Calculated properties

| formula | space group | case | method | largest paramagnetic-state d-shell local moment at long times [Bohr magnetons] | max. d-shell μ_inst [Bohr magnetons] |
|---|---|---|---|---|---|
| Rh2NiSn | Fm-3m, #225 | Fe_Ni, site fraction 1/8 | PBEsol+DMFT | 2.967 | 3.084 |